First-principles data

Within r²SCAN+rVV10, tetragonal (P42/nmc) Hf0.5Zr0.5O2 doped with 6.25 at.% Ge (cation basis) (film constrained in plane to the (001) net of the polar phase, biaxially strained by +2%, own lowest-energy orientation, alloy modeled by one Hf15Zr15Ge2O64 SQS) (remark: the tetragonal cell is distorted, and is tetragonal only on average) is found to have a Bader charge of Ge (average) of 2.50 e, a Bader charge of Hf (average) of 2.73 e, a Bader charge of Zr (average) of 2.69 e and a Bader charge of O (average) of -1.35 e.

The reaction O-H* + SiMeCl3 → O-SiMeCl2* + HCl (first ligand exchange) on α-cristobalite SiO2(101) surface with 4.9 single silanol groups/nm² (1.63 nm² surface cell) was studied in RPBE//r²SCAN+rVV10 (remark: r2SCAN+rVV10 missed its lab check on barriers), where its Ea (from the adsorbed state) equals 1.13 eV, its saddle-point energy relative to the reactant asymptote equals 1.29 eV, its back-reaction barrier from the surface-bound products equals 1.44 eV and its overall energy barrier including desorption (largest rise from any state to a subsequent one) equals 1.31 eV.

a free-standing (101) slab of polar orthorhombic (Pca21) Hf0.5Zr0.5O2 with 7 cation layers (adsorbate-free, polar along c, Hf and Zr ordered in alternate layers) was studied in r²SCAN+rVV10 (remark: not checked against measurements), where its relative energy of the parent bulk polymorph, referenced to bulk monoclinic P21/c equals 38.7 meV per cation and its ΔE_vac (P+ surface minus P− surface) equals -1.91 eV.

gaseous TiCp(OH)2 (name: (cyclopentadienyl)dihydroxotitanium) was studied in binary-encounter-Bethe (BEB) theory on Hartree-Fock orbitals with an ωB97M-V threshold (remark: not checked against measurements; Hartree-Fock's electronic state may differ from DFT's), where its maximum total ionisation cross section by electron impact equals 17.9 Å² and its position of the maximum in the electron ionisation cross-section equals 78 eV.

Within DD-RSH-CAM, Ba_Sc in ordered Sc0.125Al0.875N (Cm) (alloy with ordered site occupancies) (remark: this method missed its lab check on levels) is found to have a zero-phonon line (ZPL) for electron capture at q = 0 of 3.50 eV, a lattice relaxation energy for electron capture by the 0 charge state of 0.90 eV, an average phonon energy for electron capture in charge state 0 of 68 meV, a lower bound on the electron–phonon coupling strength (Huang–Rhys S) for electron capture at defect charge 0 of 13.3, a classical NMP barrier (e⁻ capture, initial charge state 0) of 1.87 eV and a peak emission energy Eem for electron capture at charge 0 (if radiative) of 2.60 eV.

Within ωB97M(2)//PBE0-D3(BJ), the gas-phase reaction ZrF(NMe2)3 → ZrF(NMe2)2 + NMe2 (remark: not checked against measurements) is found to have a bond dissociation enthalpy, ΔH_298 of 371.2 kJ/mol.

Hf_Ni in fluorite-type NiSi2 was studied in RPBE (remark: not checked against measurements), where its V_rel equals 22.8 Å3, its slope of the defect formation energy versus biaxial strain in the (001) plane (tensile positive) equals -114 meV/% and its formation energy change per unit tensile strain under [100] uniaxial stress equals -33 meV/%.

Sn–O bond cleavage in Sn(CH3)(OH)2-OSn(OH)2CH3 (tin-oxo photoresist cluster model) by NH3 in aqueous solution (alternative path (not the lowest found) with the incoming ligand adding to the metal first, 3 extra explicit waters, 1 M etchant) was studied in PBE0-D3(BJ)/SMD//B3LYP-D4 (remark: this method missed its lab check; the metal has fewer neighbors than in many solids, so may react far more easily than its film; the metal may hold too few waters; ωB97M-V's barriers on metals are below measured ones; forms with a further bridge, which can be much lower, were left out), where its Δ‡G at 25 °C (greatest increase from the reactants or any preceding local minimum) equals 26.4 kJ/mol.